Simulation summary

ZnSe7 in No. 5 was studied in r2SCAN+rVV10, where its cell volume per atom equals 25.6 Å3/atom. SmOAt in P4/nmm was studied in hybrid DFT (HSE06) (remark: 4f levels left out), where its calculated energy band gap equals 3.84 eV. Within Boltzmann equation in r2SCAN, CoRh(BO3)2 in No. 148 (temperature: 300, grain: 20) is found to have a direction-averaged lattice contribution to the thermal conductivity at 300 K from Boltzmann transport theory at the r2SCAN level of 59.87 W/mK, a minimum principal component of κ_ph(300 K) from the BTE at the r²SCAN level of 50.74 W/mK, a highest-to-lowest directional ratio of lattice thermal conductivity κ_l at 300 K obtained by solving the BTE with r2SCAN force constants of 1.27, a mean fractional phonon linewidth at T = 300 K from r²SCAN Boltzmann transport calculations of 0.5 %, a r2SCAN BTE coherent share of κ_lat at 300 K of 0.0 % and a r2SCAN κ_ph at 300 K for a crystallite size of 20 nm of 11.6 W/mK. Within DFT (r2SCAN), Ba2PdH4 in No. 139 is found to have a cell volume per atom of 16.5 Å3/atom.